Within binary-encounter-Bethe (BEB) theory on Hartree-Fock orbitals with an ωB97M-V threshold, gaseous WF5(OiPr) (name: pentafluoro(isopropoxo)tungsten) (remark: not checked against measurements; Hartree-Fock's electronic state may differ from DFT's) is found to have a total electron impact ionisation cross-section at 100 eV of 16.0 Å², a total electron impact ionisation cross-section at 200 eV of 14.3 Å², a total electron impact ionisation cross-section at 500 eV of 9.23 Å² and a total electron impact ionisation cross-section at 1000 eV of 5.82 Å².